Crystal & Symmetry & Functional & Result \\
\hline
Al₂VNb & P4/mmm & r²SCAN & CIELAB lightness 80; a* (CIELAB colour) 2; CIELAB yellow-blue coordinate b* 7; colour coordinate C* (CIELAB) 7 \\
CsGdS2 & R-3m & r²SCAN+rVV10 shifted to the HSE06 gap & E_onset (direct absorption, α = 1/μm) 3.50 eV; computed absorption onset relative to the band gap 0.46 eV; E_onset (direct absorption, α = 10/μm) 3.65 eV; direct optical absorption coefficient α at λ = 589 nm 0.00 per μm; limiting efficiency of a 0.5-micrometre-thick solar cell based on the direct absorption spectrum 1.6 % \\
Cr₂SbS₂ & P2₁/m & r²SCAN & average Bader volume of Cr 10.7 Å3; average Bader volume of Sb 28.3 Å3; average Bader volume of S 24.8 Å3 \\
Au₂Ti₆ON & Fm3̄m & r²SCAN & D(EF) with spin-orbit interaction 0.43 per eV per atom \\
In₃PdCa₂ & P6₃/mmc & r²SCAN & ε2 at 3 eV excluding the intraband (Drude) term 9.9; ε2 at 5 eV excluding the intraband (Drude) term 5.1 \\
Ac₂SeS₂ & P3̄m1 & r²SCAN+rVV10 & principal EFG component Vzz at the Ac site 14.5 ×10²¹ V/m²; EFG asymmetry parameter η at the Ac site 0.00; principal EFG component Vzz at the Se site -4.30 ×10²¹ V/m²; EFG asymmetry parameter η at the Se site 0.00; principal EFG component Vzz at the S site 0.46 ×10²¹ V/m²; EFG asymmetry parameter η at the S site 0.00 \\
PdRuSc₂C & P4/mmm & r²SCAN & ρλ along the worst axis 16.1 ×10⁻¹⁶ Ω m² \\
LaSr₅Se₆ & C2/m & r²SCAN+rVV10 & average Bader volume of Sr 19.5 Å3; average Bader volume of La 23.3 Å3; average Bader volume of Se 39.5 Å3 \\